First-principles data

## C substituting for O near the a-SiO₂/a-InGaZnO₄ interface, d_int = 1.2 Å (in a-SiO₂, from interface #1)
hybrid DFT (HSE06) results
remark: one site in one model; includes a wider rearrangement of the stack; an unsure charge correction; its depth differs with its charge; this method missed its lab check
transition level above valence band of amorphous InGaZnO4 (+6/+4): 1.22 eV